DFT results

Calculations on neutral Vac_{S} in ordered SnS₀.₅Se₁.₅ (P3m1) (24-site supercell) with HSE06@PBE yield a calculated maximum gap around the Fermi energy of 0.860 eV and a calculated HOMO-LUMO gap of 0.860 eV.